Simulation summary

CsAuHg (Cmcm) by mBJ => calculated Eg (mBJ) 0.28 eV
Tl2Cd3PoTe3 (P-3m1) by r2SCAN+rVV10 => calculated electronic band gap 0.42 eV
CaTiN2 (P4/nmm) by rev-vdW-DF2 => total magnetic moment per atom 0.00 Bohr magnetons per atom
chalcopyrite-type NaPN2 by r2SCAN+rVV10 => bulk modulus B0 145 GPa
RbAuCl3 (C2/m) by r2SCAN+rVV10 => calculated density 4.59 g/cm³, decomposition energy (negative if stable) -1 meV atom⁻¹, cohesive energy (E_coh) 2.97 eV/atom
PuOF2 (P63/mmc) by r2SCAN+rVV10 => maximum local magnetic moment 3.57 Bohr magnetons, magnetization 0.99 T, E(lowest non-FM order) − E(FM) 2 meV per magnetic atom
CsRb2F6 (P-3m1) by PBE0 => total magnetic moment per atom 0.33 Bohr magnetons per atom
LuTiO3 (Pnma) by r2SCAN+rVV10 => enthalpy of formation -3.56 eV/atom
CsPd2Hg3 (P6/mmm) by r2SCAN+rVV10 => rigidity modulus 17 GPa, Young's modulus 47 GPa
Y3Mg2TiS8 (R-3m) by r2SCAN (remark: the magnetic order is undecided) => total magnetic moment per atom 0.07 Bohr magnetons per atom
RbCoO2 (Ima2) by r2SCAN+U => volume per atom 16.5 Å^3/atom
LiGeBO4 (I-4) by PBEsol, quasi-harmonic to first order => PBEsol coefficient of linear thermal expansion (CLTE) at 300 K, averaged over the three axes 8.0 ppm/K, average linear thermal expansion coefficient from 300 to 1000 K calculated with PBEsol 10.8 ppm/K, mode-averaged Grüneisen parameter at 300 K calculated with the PBEsol functional 0.83
YZn3N3 (P63/m) by HSE06 => calculated minimum direct band gap 1.50 eV, calculated density 5.54 g/cm³, decomposition energy (negative if stable) 57 meV atom⁻¹
BaTm2O4 (P21/m) by PBE (remark: 4f moments left out) => total magnetic moment per atom 0.00 Bohr magnetons per atom
IrSeBr (R-3), no spin by r2SCAN+rVV10 => calculated density 8.92 g/cm³, cohesive energy (E_coh) 4.26 eV/atom
ThUF9 (P422) by r2SCAN (remark: the magnetic order is undecided) => maximum local magnetic moment 0.87 Bohr magnetons, magnetization 0.08 T, E(lowest non-FM order) − E(FM) 0.1 meV per magnetic atom
Mg2FeO4 (C2/m) by r2SCAN+U => total magnetic moment per atom 0.00 Bohr magnetons per atom
Li5BiS4 (P2/c) by r2SCAN+rVV10 => calculated density 3.46 g/cm³, decomposition energy (negative if stable) 24 meV atom⁻¹, cohesive energy (E_coh) 3.53 eV/atom
(001) MgRuSi surface (Pnma) by r2SCAN => surface formation energy 1.60 J m⁻²
Li2MnCl4 (Imma) by r2SCAN+U+rVV10 => total magnetic moment per atom 0.00 Bohr magnetons per atom
CaLu2HfO6 (P-1) by r2SCAN => total magnetic moment per atom 0.00 Bohr magnetons per atom
Tl3TaS4 (I-43m) by optB86b-vdW => enthalpy of formation -0.71 eV/atom
Al6CrGeO11(OH)3 (P1) by r2SCAN+U => maximum local magnetic moment 2.40 Bohr magnetons, magnetization 0.00 T, E(lowest non-FM order) − E(FM) -1 meV per magnetic atom
MnCoH (P4/mmm) by PBE => enthalpy of formation 0.03 eV/atom